Computed values

The reaction Si-H + CH3OH → Si-OCH3 + H2 of one molecule with one Si-H bond in Si₄₀C₄₄H₆₀ model of a-SiC:H at 42 at% H (at one 1.5 Å bond picked for a low transition state and for a low product, with the attacked Si bonded to 1 H and 3 C, and the leaving H to 1 Si, with the molecule beside it, before it reacts) was studied in r2SCAN+rVV10 (remark: the glass is a bond-switching model), where its Si–H distance for the scissile bond (attacked to departing atom) equals 1.50 Å, its d(Si–O) between the attacked atom and the O from the molecule equals 3.78 Å, its separation between the incoming molecule's O and the transferred H equals 0.97 Å and its separation between the leaving and transferred hydrogen atoms equals 2.20 Å.